PBE+D3 predicts that MgPbGe2N4 in #8 (at 7.5 GPa) has a volume of 13.4 Å³/atom. PBEsol predicts that SrAg4PSb in #160 (-3% biaxial strain in the (0001) plane, other dimensions held) has a density of states within about 0.2 eV of the Fermi level of 0.192 states/eV per atom, an energy relative to the unstrained cell of 25.94 meV/atom and a mean in-plane stress, positive in tension of -7.105 GPa. r²SCAN gives WSi3C4 in P3m1 (+0.75% biaxial strain in the (0001) plane) a volume of 11.1 Å³/atom. optB88-vdW predicts that In3Al4P5As2 in #8 has an electron effective mass of 0.11 m_e. PBEsol gives MgMn4O8 in R-3m a density of states within about 0.4 eV of the Fermi level of 0.378 states/eV per atom, a spin polarisation near the Fermi level of -93.63 % and a largest spin moment on one atom of 2.431 μB. PBE predicts that SrRu2As2 in #139 has a density of states within about 0.2 eV of the Fermi level of 0.364 states/eV per atom. LDA predicts that a two-dimensional (2D) nanosheet of NbMoS3Se (-1% biaxial strain in its plane) (remark: doubtful) has a work function of 6.19 eV. PBEsol predicts that fluorite-type CoSi2 in Fm-3m has a density of states within about 0.2 eV of the Fermi level of 0.341 states/eV per atom, a mean Fermi velocity of 7.549 10⁵ m/s, a shear modulus (Hill average) of 71.70 GPa, a Young's modulus (Hill average) of 191.6 GPa, an elastic constant C11 of 260.6 GPa and an elastic constant C12 of 161.9 GPa. Measurements on CoSi2 (Fm-3m) find a Young's modulus of 160 GPa, a C11 of 225 GPa (single crystal, 298 K, ultrasonic) and a C12 of 138 GPa (single crystal, 298 K, ultrasonic).